hybrid DFT (HSE06) predicts that oxygen vacancy in amorphous InGaZnO$_{4}$ (average over 3 sites, each O site surrounded by 1 Ga + 2 Zn) (remark: a learned potential made the glass; probably too shallow; leaves out levels buried in the valence band; some of its traps are shallow in r2SCAN, and may ionise in a larger cell) has a filled Kohn-Sham defect level relative to the conduction band minimum (charge 0) of -1.22 eV.